Calculated properties

Formula & Space group & Theory & Remark & Alloy formation enthalpy from the I-42m parent compounds SnHg$_3$Se$_4$ and SnCd$_3$Se$_4$ [meV per atom] \\
\hline
HgCd$_2$SnSe$_4$ & I-4 & SCAN & doubtful: it includes the strain energy of another functional's geometry & 3.494 \\